First-principles data

Crystal; Space group; Case; Theory; Partial charge on tin from Bader analysis [e]; Magnetic moment on the Sn atom [μ_B]; Relaxation volume [Å3]; d_min(Sn-N) [angstrom]; d_min(Sn-Hf) [angstrom]
HfN; Fm-3m, No. 225; single additional Sn atom, having taken the site of one N, which it pushed off; r2SCAN meta-GGA; -0.72; 0; 33.0; 2.03; 2.49